Simulation summary

r²SCAN with half a core hole predicts that an O atom (neighbours In at 2.00 Å (which has 4 O), In at 2.03 Å (5 O), In at 2.19 Å (5 O); 3.04 Å from the defect) at an O vacancy (charge +2; the missing O was bonded to 1 In and 2 Zn; nearest metals In at 2.4 Å, Zn at 2.4 Å, Zn at 2.7 Å, In at 3.6 Å and In at 3.7 Å) in non-crystalline In-Zn oxide of metal composition In:Zn = 5:1 (1 eV broadening, energies calibrated against the measured ZnO peak) (remark: such values missed their lab check; a learned potential made the glass) has an O K-edge XANES onset energy at σ = 0.25 Mb of 530.53 eV, an O K-edge XAS centroid (528–548 eV) of 538.40 eV, a X-ray absorption peak energy Ep (O K edge, 1st of 4 peaks) of 534.8 eV, an O K-edge absorption peak energy (2nd of 4 peaks) of 538.7 eV, an oxygen K-edge NEXAFS peak position (3rd peak out of 4) of 540.7 eV and a location of the 4th of 4 maxima in the O K-edge absorption cross-section of 545.4 eV. LAK with a full core hole on r²SCAN geometries predicts that an O atom (neighbours In at 2.12 Å (which has 5 O), In at 2.15 Å (6 O), In at 2.39 Å (6 O), In at 2.40 Å (6 O)) in non-crystalline In-Zn oxide of metal composition In:Zn = 2:1 (non-defective cell, melt-quench realization 2, spectrum broadened by 1 eV, photon energies calibrated using the experimental ZnO peak) (remark: such values missed their lab check; a learned potential made the glass) has an O K-edge XANES onset energy at σ = 0.25 Mb of 531.32 eV, an O K-edge XAS centroid (528–548 eV) of 537.71 eV, a X-ray absorption peak energy Ep (O K edge, 1st of 3 peaks) of 533.1 eV, an O K-edge absorption peak energy (2nd of 3 peaks) of 537.2 eV and an oxygen K-edge NEXAFS peak position (3rd peak out of 3) of 539.5 eV. r²SCAN with a full core hole predicts that an O atom (neighbours Ga at 1.85 Å (which has 4 O), Ga at 1.88 Å (5 O), Zn at 2.02 Å (4 O)) in amorphous Ga-Zn oxide (Ga:Zn = 5:1) (defect-free, quenched sample 1, 1 eV broadening, energy scale calibrated to ZnO's measured peak) (remark: such values missed their lab check; a learned potential made the glass) has an O K-edge XANES onset energy at σ = 0.25 Mb of 532.53 eV, an O K-edge XAS centroid (528–548 eV) of 538.69 eV, a X-ray absorption peak energy Ep (O K edge, 1st of 3 peaks) of 534.0 eV, an O K-edge absorption peak energy (2nd of 3 peaks) of 537.3 eV and an oxygen K-edge NEXAFS peak position (3rd peak out of 3) of 540.6 eV. r²SCAN with a full core hole gives the O atom (of those within 4 Å) whose 1s level changes most at an O vacancy (charge +2) in amorphous In-Ga-Zn oxide (In:Ga:Zn = 1:4:1) (remark: such values missed their lab check; a learned potential made the glass; most sites include a lasting rearrangement of the glass) an O K-edge onset (σ = 0.25 Mb, 1 eV broadening, calibrated to expt. ZnO peak, avg. of 34 sites) of 532.22 eV, a minimum O K-edge absorption onset over 34 sites (cross-section threshold 0.25 Mb, 1 eV broadening, calibrated to the measured ZnO peak) of 531.31 eV, an onset energy E_onset of the O K absorption edge at 0.25 Mb (largest of 34 site values, 1 eV broadening, calibrated against the measured ZnO peak) of 533.32 eV, a variability (1 SD) of the O K-edge absorption threshold across 34 sites of 0.55 eV, an O K-edge XANES onset at 0.25 Mb (mean of the 4 sites with 2 Ga and 1 Zn nearest neighbours, broadened by 1 eV, energy scale aligned to the measured ZnO peak) of 532.15 eV and an onset energy E_onset of the O K absorption edge at 0.25 Mb (average of the 11 sites with a first coordination shell of 3 Ga, 1 eV broadening, calibrated against the measured ZnO peak) of 532.55 eV. LAK with a full core hole on r²SCAN geometries predicts that an O atom (neighbours Ga at 1.84 Å (which has 4 O), Ga at 1.88 Å (5 O), Zn at 2.03 Å (4 O)) in amorphous In-Ga-Zn oxide (In:Ga:Zn = 1:2:1) (defect-free, quenched sample 5, 1 eV broadening, energy scale calibrated to ZnO's measured peak) (remark: such values missed their lab check; a learned potential made the glass) has an O K-edge XANES onset energy at σ = 0.25 Mb of 532.36 eV, an O K-edge XAS centroid (528–548 eV) of 538.41 eV, a X-ray absorption peak energy Ep (O K edge, 1st of 2 peaks) of 535.9 eV and an O K-edge absorption peak energy (2nd of 2 peaks) of 544.9 eV. r²SCAN with half a core hole gives an O atom (neighbours Ga at 1.85 Å (which has 4 O), In at 2.02 Å (5 O), In at 2.13 Å (5 O)) in a-InGaZnO4 (cooling rate 3 K/ps) (non-defective cell, melt-quench realization 8, spectrum broadened by 1 eV, photon energies calibrated using the experimental ZnO peak) (remark: such values missed their lab check; a learned potential made the glass) an O K-edge XANES onset energy at σ = 0.25 Mb of 531.69 eV, an O K-edge XAS centroid (528–548 eV) of 538.85 eV, a X-ray absorption peak energy Ep (O K edge, 1st of 2 peaks) of 533.7 eV and an O K-edge absorption peak energy (2nd of 2 peaks) of 538.4 eV. r²SCAN with half a core hole predicts that an O atom (of a hydroxyl; neighbours Zn at 2.12 Å (which has 5 O), In at 2.18 Å (5 O), In at 2.34 Å (6 O); H at 0.987 Å; 0.99 Å from the defect) at interstitial H (charge +1; as a hydroxyl; nearest metals In at 2.5 Å, Zn at 2.5 Å, In at 2.6 Å, In at 2.8 Å and In at 3.0 Å) in a-In–Ga–Zn–O with cation ratio In:Ga:Zn = 4:1:1 (1 eV broadening, energies calibrated against the measured ZnO peak) (remark: such values missed their lab check; a learned potential made the glass) has an O K-edge XANES onset energy at σ = 0.25 Mb of 533.17 eV, an O K-edge XAS centroid (528–548 eV) of 539.62 eV, a X-ray absorption peak energy Ep (O K edge, 1st of 2 peaks) of 536.4 eV and an O K-edge absorption peak energy (2nd of 2 peaks) of 539.3 eV. r²SCAN with a full core hole gives an O atom (neighbours Ga at 1.95 Å (which has 5 O), In at 2.13 Å (6 O), In at 2.16 Å (6 O), In at 2.22 Å (6 O)) in non-crystalline In-Ga oxide of metal composition In:Ga = 2:1 (non-defective cell, melt-quench realization 7, spectrum broadened by 1 eV, photon energies calibrated using the experimental ZnO peak) (remark: such values missed their lab check; a learned potential made the glass) an O K-edge XANES onset energy at σ = 0.25 Mb of 531.88 eV, an O K-edge XAS centroid (528–548 eV) of 538.72 eV, a X-ray absorption peak energy Ep (O K edge, 1st of 3 peaks) of 534.1 eV, an O K-edge absorption peak energy (2nd of 3 peaks) of 538.3 eV and an oxygen K-edge NEXAFS peak position (3rd peak out of 3) of 541.2 eV. r²SCAN with half a core hole gives an O atom (neighbours Zn at 1.97 Å (which has 4 O), Zn at 1.97 Å (4 O), In at 2.20 Å (6 O), In at 2.37 Å (6 O)) in amorphous In-Ga-Zn oxide (In:Ga:Zn = 1:3:6) (defect-free, quenched sample 6, 1 eV broadening, energy scale calibrated to ZnO's measured peak) (remark: such values missed their lab check; a learned potential made the glass) an O K-edge XANES onset energy at σ = 0.25 Mb of 531.79 eV, an O K-edge XAS centroid (528–548 eV) of 538.25 eV, a X-ray absorption peak energy Ep (O K edge, 1st of 2 peaks) of 533.6 eV and an O K-edge absorption peak energy (2nd of 2 peaks) of 537.4 eV. LAK with a full core hole on r²SCAN geometries predicts that an O atom (neighbours Ga at 1.90 Å (which has 5 O), Zn at 1.99 Å (5 O), In at 2.10 Å (6 O); 2.47 Å from the defect) at an O vacancy (charge 0; the missing O was bonded to 1 In and 2 Ga; nearest metals Ga at 1.5 Å, Ga at 1.7 Å, In at 2.7 Å, Ga at 3.3 Å and Zn at 3.6 Å) in amorphous In-Ga-Zn oxide (In:Ga:Zn = 3:2:1) (1 eV broadening, energy scale calibrated to ZnO's measured peak) (remark: such values missed their lab check; a learned potential made the glass) has an O K-edge XANES onset energy at σ = 0.25 Mb of 531.53 eV, an O K-edge XAS centroid (528–548 eV) of 538.37 eV, a X-ray absorption peak energy Ep (O K edge, 1st of 2 peaks) of 534.3 eV and an O K-edge absorption peak energy (2nd of 2 peaks) of 539.3 eV. r²SCAN with half a core hole gives an O atom (neighbours Ga at 1.81 Å (which has 4 O), Ga at 1.84 Å (4 O), Zn at 2.11 Å (4 O); 3.52 Å from the defect) at an O vacancy (charge +2; the missing O was bonded to 2 Ga and 1 Zn; nearest metals Zn at 2.5 Å, Ga at 2.9 Å, Ga at 2.9 Å, Zn at 2.9 Å and Ga at 3.1 Å) in non-crystalline Ga-Zn oxide of metal composition Ga:Zn = 1:1 (1 eV broadening, energies calibrated against the measured ZnO peak) (remark: such values missed their lab check; a learned potential made the glass; includes a lasting rearrangement of the glass) an O K-edge XANES onset energy at σ = 0.25 Mb of 532.41 eV, an O K-edge XAS centroid (528–548 eV) of 538.97 eV, a X-ray absorption peak energy Ep (O K edge, 1st of 2 peaks) of 536.3 eV and an O K-edge absorption peak energy (2nd of 2 peaks) of 537.8 eV. r²SCAN with half a core hole predicts that the O atom (of those within 4 Å) whose 1s level changes most at an O vacancy (charge +2) in non-crystalline Ga-Zn oxide of metal composition Ga:Zn = 2:1 (remark: such values missed their lab check; a learned potential made the glass; some sites include a lasting rearrangement of the glass) has an O K-edge onset (σ = 0.25 Mb, 1 eV broadening, calibrated to expt. ZnO peak, avg. of 34 sites) of 532.63 eV, a minimum O K-edge absorption onset over 34 sites (cross-section threshold 0.25 Mb, 1 eV broadening, calibrated to the measured ZnO peak) of 531.65 eV, an onset energy E_onset of the O K absorption edge at 0.25 Mb (largest of 34 site values, 1 eV broadening, calibrated against the measured ZnO peak) of 533.32 eV, a variability (1 SD) of the O K-edge absorption threshold across 34 sites of 0.37 eV, an O K-edge XANES onset at 0.25 Mb (mean of the 14 sites with 2 Ga and 1 Zn nearest neighbours, broadened by 1 eV, energy scale aligned to the measured ZnO peak) of 532.61 eV and an O K-edge XANES onset at 0.25 Mb (mean of the 3 sites with 2 Ga and 2 Zn nearest neighbours, broadened by 1 eV, energy scale aligned to the measured ZnO peak) of 532.95 eV. LAK with a full core hole on r²SCAN geometries predicts that an O atom (neighbours In at 2.16 Å (which has 6 O), In at 2.17 Å (6 O), In at 2.19 Å (5 O), In at 2.20 Å (5 O); 2.98 Å from the defect) at an O vacancy (charge +2; the missing O was bonded to 2 In and 2 Zn; nearest metals In at 2.3 Å, In at 2.6 Å, Zn at 2.7 Å, Zn at 3.0 Å and Zn at 3.1 Å) in a-In–Ga–Zn–O with cation ratio In:Ga:Zn = 2:1:3 (1 eV broadening, energies calibrated against the measured ZnO peak) (remark: such values missed their lab check; a learned potential made the glass) has an O K-edge XANES onset energy at σ = 0.25 Mb of 531.51 eV, an O K-edge XAS centroid (528–548 eV) of 538.11 eV, a X-ray absorption peak energy Ep (O K edge, 1st of 3 peaks) of 532.9 eV, an O K-edge absorption peak energy (2nd of 3 peaks) of 538.0 eV and an oxygen K-edge NEXAFS peak position (3rd peak out of 3) of 540.5 eV. LAK with a full core hole on r²SCAN geometries gives an O atom (neighbours Ga at 1.89 Å (which has 4 O), Zn at 2.02 Å (4 O), Zn at 2.04 Å (4 O), In at 2.13 Å (5 O); 2.64 Å from the defect) at an O vacancy (charge +2; the missing O was bonded to 2 In and 2 Ga; nearest metals Ga at 2.2 Å, In at 2.4 Å, In at 2.5 Å, Ga at 3.0 Å and Ga at 3.3 Å) in a-In–Ga–Zn–O with cation ratio In:Ga:Zn = 2:3:1 (1 eV broadening, energies calibrated against the measured ZnO peak) (remark: such values missed their lab check; a learned potential made the glass) an O K-edge XANES onset energy at σ = 0.25 Mb of 532.47 eV, an O K-edge XAS centroid (528–548 eV) of 538.43 eV, a X-ray absorption peak energy Ep (O K edge, 1st of 2 peaks) of 535.9 eV and an O K-edge absorption peak energy (2nd of 2 peaks) of 544.0 eV. LAK with a full core hole on r²SCAN geometries gives an O atom (neighbours In at 2.09 Å (which has 5 O), Zn at 2.15 Å (4 O), Zn at 2.16 Å (5 O), In at 2.26 Å (6 O)) in a-In–Ga–Zn–O with cation ratio In:Ga:Zn = 5:1:6 (non-defective cell, melt-quench realization 5, spectrum broadened by 1 eV, photon energies calibrated using the experimental ZnO peak) (remark: such values missed their lab check; a learned potential made the glass) an O K-edge XANES onset energy at σ = 0.25 Mb of 530.79 eV, an O K-edge XAS centroid (528–548 eV) of 538.09 eV, a X-ray absorption peak energy Ep (O K edge, 1st of 4 peaks) of 533.4 eV, an O K-edge absorption peak energy (2nd of 4 peaks) of 538.0 eV, an oxygen K-edge NEXAFS peak position (3rd peak out of 4) of 540.0 eV and a location of the 4th of 4 maxima in the O K-edge absorption cross-section of 544.0 eV. LAK with a full core hole on r²SCAN geometries gives an O atom (neighbours Ga at 1.99 Å (which has 5 O), In at 2.10 Å (5 O), In at 2.16 Å (5 O), In at 2.48 Å (6 O)) in a-In–Ga–Zn–O with cation ratio In:Ga:Zn = 10:1:1 (non-defective cell, melt-quench realization 6, spectrum broadened by 1 eV, photon energies calibrated using the experimental ZnO peak) (remark: such values missed their lab check; a learned potential made the glass) an O K-edge XANES onset energy at σ = 0.25 Mb of 532.08 eV, an O K-edge XAS centroid (528–548 eV) of 538.20 eV, a X-ray absorption peak energy Ep (O K edge, 1st of 2 peaks) of 534.1 eV and an O K-edge absorption peak energy (2nd of 2 peaks) of 540.4 eV. r²SCAN with half a core hole predicts that an O atom (neighbours Ga at 1.87 Å (which has 4 O), Ga at 1.88 Å (4 O), Ga at 1.91 Å (4 O)) in amorphous Ga-Zn oxide (Ga:Zn = 1:2) (defect-free, quenched sample 3, 1 eV broadening, energy scale calibrated to ZnO's measured peak) (remark: such values missed their lab check; a learned potential made the glass) has an O K-edge XANES onset energy at σ = 0.25 Mb of 533.28 eV, an O K-edge XAS centroid (528–548 eV) of 539.04 eV, a X-ray absorption peak energy Ep (O K edge, 1st of 2 peaks) of 537.2 eV and an O K-edge absorption peak energy (2nd of 2 peaks) of 545.9 eV. r²SCAN with half a core hole gives an O atom (neighbours Zn at 1.97 Å (which has 4 O), Zn at 2.07 Å (5 O), In at 2.13 Å (6 O), In at 2.29 Å (6 O)) in amorphous In-Ga-Zn oxide (In:Ga:Zn = 1:1:2) (defect-free, quenched sample 8, 1 eV broadening, energy scale calibrated to ZnO's measured peak) (remark: such values missed their lab check; a learned potential made the glass) an O K-edge XANES onset energy at σ = 0.25 Mb of 531.64 eV, an O K-edge XAS centroid (528–548 eV) of 538.45 eV, a X-ray absorption peak energy Ep (O K edge, 1st of 3 peaks) of 533.6 eV, an O K-edge absorption peak energy (2nd of 3 peaks) of 538.2 eV and an oxygen K-edge NEXAFS peak position (3rd peak out of 3) of 546.0 eV. r²SCAN with half a core hole predicts that an O atom (neighbours Ga at 1.92 Å (which has 4 O), In at 2.11 Å (5 O), In at 2.14 Å (6 O), Ga at 2.23 Å (6 O)) in non-crystalline In-Ga oxide of metal composition In:Ga = 1:2 (non-defective cell, melt-quench realization 2, spectrum broadened by 1 eV, photon energies calibrated using the experimental ZnO peak) (remark: such values missed their lab check; a learned potential made the glass) has an O K-edge XANES onset energy at σ = 0.25 Mb of 532.21 eV, an O K-edge XAS centroid (528–548 eV) of 539.00 eV, a X-ray absorption peak energy Ep (O K edge, 1st of 3 peaks) of 533.9 eV, an O K-edge absorption peak energy (2nd of 3 peaks) of 538.4 eV and an oxygen K-edge NEXAFS peak position (3rd peak out of 3) of 544.7 eV. r²SCAN with a full core hole predicts that an O atom (neighbours Zn at 1.91 Å (which has 4 O), Zn at 1.99 Å (5 O), In at 2.16 Å (6 O), In at 2.28 Å (5 O)) in amorphous In-Zn oxide (In:Zn = 1:5) (defect-free, quenched sample 5, 1 eV broadening, energy scale calibrated to ZnO's measured peak) (remark: such values missed their lab check; a learned potential made the glass) has an O K-edge XANES onset energy at σ = 0.25 Mb of 531.84 eV, an O K-edge XAS centroid (528–548 eV) of 538.72 eV, a X-ray absorption peak energy Ep (O K edge, 1st of 3 peaks) of 533.4 eV, an O K-edge absorption peak energy (2nd of 3 peaks) of 539.4 eV and an oxygen K-edge NEXAFS peak position (3rd peak out of 3) of 541.9 eV. LAK with a full core hole on r²SCAN geometries gives an O atom (neighbours Ga at 1.83 Å (which has 4 O), Zn at 1.99 Å (4 O), Zn at 2.02 Å (4 O), Zn at 2.27 Å (5 O)) in non-crystalline Ga-Zn oxide of metal composition Ga:Zn = 1:5 (non-defective cell, melt-quench realization 6, spectrum broadened by 1 eV, photon energies calibrated using the experimental ZnO peak) (remark: such values missed their lab check; a learned potential made the glass) an O K-edge XANES onset energy at σ = 0.25 Mb of 531.68 eV, an O K-edge XAS centroid (528–548 eV) of 538.54 eV and an E_peak of the O K-edge absorption (single peak) of 537.3 eV. LAK with a full core hole on r²SCAN geometries predicts that an O atom (neighbours Zn at 1.91 Å (which has 4 O), Zn at 1.93 Å (4 O), In at 2.15 Å (5 O); 3.14 Å from the defect) at an O vacancy (charge +2; the missing O was bonded to 1 In and 3 Zn; nearest metals Zn at 2.5 Å, In at 2.8 Å, Zn at 2.9 Å, Zn at 3.0 Å and Zn at 3.1 Å) in non-crystalline In-Zn oxide of metal composition In:Zn = 1:2 (1 eV broadening, energies calibrated against the measured ZnO peak) (remark: such values missed their lab check; a learned potential made the glass) has an O K-edge XANES onset energy at σ = 0.25 Mb of 530.88 eV, an O K-edge XAS centroid (528–548 eV) of 538.61 eV, a X-ray absorption peak energy Ep (O K edge, 1st of 3 peaks) of 534.0 eV, an O K-edge absorption peak energy (2nd of 3 peaks) of 539.6 eV and an oxygen K-edge NEXAFS peak position (3rd peak out of 3) of 544.7 eV. LAK with a full core hole on r²SCAN geometries gives an O atom (neighbours Ga at 1.89 Å (which has 4 O), In at 2.17 Å (6 O), In at 2.20 Å (6 O), In at 2.29 Å (5 O)) in a-In–Ga–Zn–O with cation ratio In:Ga:Zn = 3:1:1 (non-defective cell, melt-quench realization 6, spectrum broadened by 1 eV, photon energies calibrated using the experimental ZnO peak) (remark: such values missed their lab check; a learned potential made the glass) an O K-edge XANES onset energy at σ = 0.25 Mb of 531.76 eV, an O K-edge XAS centroid (528–548 eV) of 538.71 eV, a X-ray absorption peak energy Ep (O K edge, 1st of 3 peaks) of 533.6 eV, an O K-edge absorption peak energy (2nd of 3 peaks) of 538.1 eV and an oxygen K-edge NEXAFS peak position (3rd peak out of 3) of 544.3 eV.